- bond scission step RhF3* → RhF2* + F* on the Al/Rh-terminated (110) facet of RhAl at an initial coverage of 3.0 Cl* per nm², surface cell area 1.01 nm²: rev-vdW-DF2 (remark: the saddle has no imaginary mode on a rigid slab; the saddle is mainly another motion than the bond's breaking; further bonds break past the saddle) Rh-F distance in the transition state (breaking bond) 3.94 Å, net Bader charge on the adsorbate in the transition state -2.25 e, zero-point correction to the forward barrier -0.04 eV